SiO2 on biaxially strained Si0.75Ge0.25(110) (in-plane lattice constant of Si), Si dangling bond (backed by three Si, a centre of the Pb family) near the interface, 0.9 Å into the Si0.75Ge0.25 from interface 1, total charge 0, reaction: Si-H + H2O → Si-OH + H2
functional: r²SCAN
remark: one path at one site in one model; not checked against measurements
forward barrier: 1.52 eV
reverse barrier: 1.89 eV
reaction energy (final less initial state): -0.37 eV

normal Hf-O bond in the near-interface region of HfSiO4 on Si(001), 1.4 Å into the amorphous HfSiO4 from interface 1, the upper (001) face of Si against HfSiO4, total charge 0, reaction: Hf-O + H2O → Hf-OH + H-O
functional: r2SCAN+rVV10
remark: one path at one site in one model; the bonds that change differ from those named; not checked against measurements
forward barrier: 1.80 eV
reverse barrier: 0.56 eV
reaction energy (final less initial state): 1.24 eV

single oxygen vacancy near the interface between (100)-oriented orthorhombic Hf0.5Zr0.5O2 and the amorphous Al2O3 beneath it, 0.1 Å into the orthorhombic Hf0.5Zr0.5O2 from interface 2, total charge +1, reaction: H in the O vacancy → the vacancy + H on a nearby anion
functional: HISS
remark: one path at one site in one model; the reactants have a lower arrangement; not checked against measurements
forward barrier: 3.29 eV

a Ga dangling bond (backed by two As and one O) near the interface of Al2O3 on cation-terminated In0.5Ga0.5As(001), 0.5 Å into the In0.5Ga0.5As from interface 2, the lower cation-terminated (001) face of In0.5Ga0.5As against Al2O3, total charge -1, reaction: Ga-H → H in one of that atom's back bonds
functional: HISS
remark: one path at one site in one model; the bonds that change differ from those named; not checked against measurements
forward barrier: 1.52 eV
reverse barrier: 0.48 eV
reaction energy (final less initial state): 1.03 eV

normal Al-O bond in the near-interface region of Al2O3 on Ge(001), 0.9 Å into the amorphous Al2O3 from interface 1, the upper (001) face of Ge against Al2O3, total charge 0, reaction: Al-O + HF → Al-F + H-O
functional: r2SCAN+rVV10
remark: one path at one site in one model; a route with other bond changes is lower; not checked against measurements
forward barrier: 0.99 eV

O vacancy in the interfacial region between an amorphous Al2O3 film and the SnO(001) substrate, 6.0 Å into the amorphous Al2O3 from interface 1, total charge 0, reaction: the O vacancy + H2 → 2 H on its cations
functional: RPBE
remark: one path at one site in one model; not checked against measurements
forward barrier: 0.55 eV
reverse barrier: 1.82 eV
reaction energy (final less initial state): -1.28 eV

near-interface Ge dangling bond with two Si and one Ge back-bonds at SiO2 on strain-relaxed Si0.5Ge0.5(001), 0.9 Å into the Si0.5Ge0.5 from interface 1, total charge -1, reaction: Ge-H + H in a bond of the channel → bare Ge + H2
functional: HSE06
remark: one path at one site in one model; the bonds that change differ from those named; this method missed its lab check
forward barrier: 0.45 eV
reverse barrier: 0.32 eV
reaction energy (final less initial state): 0.13 eV

a regular La-O bond near the interface of amorphous La2O3 on amorphous HfO2, 0.9 Å into the amorphous HfO2 from interface 1, total charge 0, reaction: La-O + H2 → La-H + H-O
functional: r²SCAN
remark: one path at one site in one model; the H2 is bound to the site; not checked against measurements
forward barrier: 0.45 eV
reverse barrier: 0.29 eV
reaction energy (final less initial state): 0.16 eV

three-coordinated Si defect (2 × N, 1 × O neighbors) near the interface of Si(001) with Si4O5N2, 4.1 Å into the amorphous Si4O5N2 from interface 1, total charge 0, reaction: Si-H + HCl → Si-Cl + H2
functional: HISS
remark: one path at one site in one model; not checked against measurements
forward barrier: 0.79 eV
reverse barrier: 0.68 eV
reaction energy (final less initial state): 0.11 eV

regular Si-Si bond near the SiO2/Si(001) interface (model 2), 1.9 Å into the Si from interface 1, total charge 0, reaction: Si-Si + NH3 → Si-NH2 + H-Si
functional: r²SCAN
remark: one path at one site in one model; an end point may not be fully relaxed; more than one step, with one saddle converged; the path dips below its start; not checked against measurements
forward barrier: 1.89 eV

polar-face SiO2/4H-SiC interface with a C adatom dangling bond over a second-layer C, backed by three Si, 0.5 Å into the amorphous SiO2 from interface 1, the Si face, (0001), of 4H-SiC against SiO2, total charge 0, reaction: C• + HF → C-F + H
functional: LC-ωPBE
remark: one path at one site in one model; a route with other bond changes is lower; the released atom ends up bonded, not free; an end point may not be fully relaxed; more than one step, with one saddle converged; the path dips below its start; not checked against measurements
forward barrier: 1.75 eV

an O vacancy near the interface of amorphous HfO2 on amorphous SiO2 (model 2), 0.3 Å into the amorphous HfO2 from interface 1, total charge 0, reaction: the O vacancy + H2 → 2 H on its cations
functional: HISS
remark: one path at one site in one model; the H2 is bound to the site; may include a change elsewhere in the stack; the start is hardly a minimum; not checked against measurements
forward barrier: 0.05 eV
reaction energy (final less initial state): -1.51 eV

a Ge dangling bond (backed by two Ge and one O) near the interface of HfO2 on Ge(001), 0.4 Å into the Ge from interface 2, the lower (001) face of Ge against HfO2, total charge 0, reaction: Ge-H → bare Ge + H on a nearby anion
functional: HSE06
remark: one path at one site in one model; not checked against measurements
forward barrier: 0.22 eV
reverse barrier: 1.10 eV
reaction energy (final less initial state): -0.88 eV

Si3≡Si• dangling bond near the HfO2/Si(001) interface, 0.7 Å into the Si from interface 2, the lower (001) face of Si against HfO2, total charge 0, reaction: Si-Cl + H2O → Si-OH + HCl
functional: HSE06
remark: one path at one site in one model; an end point may not be fully relaxed; not checked against measurements
forward barrier: 0.93 eV

unsaturated Ge bond with Ge_2Si back-bonds near the SiO2/Si0.25Ge0.75(001) interface, Si0.25Ge0.75 being strain-free, 0.5 Å into the Si0.25Ge0.75 from interface 2, total charge -1, reaction: Ge-H + H in a bond of the channel → bare Ge + H2
functional: HSE06
remark: one path at one site in one model; the bonds that change differ from those named; this method missed its lab check
forward barrier: 1.13 eV

near-interfacial V_O center in the SiO2 (amorphous)/β-Ga2O3(-201) stack, 5.1 Å into the amorphous SiO2 from interface 1, total charge 0, reaction: Si-Si + H2O → Si-OH + H-Si
functional: r²SCAN
remark: one path at one site in one model; an end point may not be fully relaxed; not checked against measurements
forward barrier: 1.24 eV